Compound  Symmetry  Case  Functional  Remark  Result
(10-10)-oriented anti-CdI2-type tantalum hemicarbide surface  -  13.4 Å slab  RPBE  -  electron work function 3.52 eV
hexagonal-diamond Ge  P63/mmc  Si substituting for Ge, 1 in 36  WC  -  calculated highest occupied to lowest unoccupied eigenvalue gap 0.000 eV
sodium hexafluoroarsenate (NaAsF₆)  -  (001)-cut slab, about 8 Å thick, orientation given in the ordered crystal's axes, with chlorine in place of the outermost fluorine  DFT-LDA  -  ionization energy 8.06 eV
brucite MgH₂O₂  -  -  SCAN  -  directionally averaged hole effective mass (harmonic mean) 1.329 m_0
WMoSi4  Cmmm  (100) surface, 9.0 Å film  DFT (PBEsol)  -  electron work function 4.38 eV
ZrTiSi2  Pmn21  Hf substituting for Ti, 1 in 8  PET-OMat-S (machine-learned potential)  -  energy of substitution -0.06 eV
LaSbTe  P4/nmm  neutral La vacancy, 24-atom cell, from the pure elements  r2SCAN meta-GGA  -  ΔEf 6.84 eV
nickel ditelluride (NiTe₂)  -  (10-10)-cut slab, ~10 Å thick  DFT (PBEsol)  -  average DOS within approximately ±0.2 eV of the Fermi level 0.552 states/eV per atom
Sr2HfSnO6  I4/m  (100) surface, 5.6 Å film  DFT-LDA  -  average distance from each atom to its closest neighbor 2.061 Å; film thickness measured between the outermost atomic centers 4.825 Å; smallest interatomic separation 1.892 Å
Y4SeSTe4  Imm2  -  GLLB-SC  -  calculated smallest valence-to-conduction band gap at the same k-point 1.841 eV
Tl2ZnGeSe4  I-42m  -  DFT (PBEsol)  -  cell parameter a 7.925 Å; unit-cell edge length c 6.386 Å
(100)-oriented AlIn₂Sc₃N₆ surface  No. 12  14.3 Å slab  revPBE  doubtful: it includes the strain energy of another functional's geometry  surface energy 1.74 J/m^2
ordered Si₀.₂₅Ge₀.₇₅  No. 187  neutral germanium-site vacancy (site 2 of 3), periodic cell with 32 atoms  DFT (PBEsol)  -  average outward movement of the atoms coordinating the defect site -0.589 Å; greatest distance moved by any host atom 2.113 Å
CdCl2-type magnesium chloride  -  nanosheet, 2 monolayers  r²SCAN+D3(BJ)  -  E_vac − E_CBM 1.68 eV
Si₄Ge₃C  No. 215  -  PET-MAD-S 1.6 (machine-learned potential)  -  volume 18.0 A^3/atom
Cd2AsI  P3m1  sheet, 2 layers  HSE06 hybrid DFT  doubtful  ionization energy 4.24 eV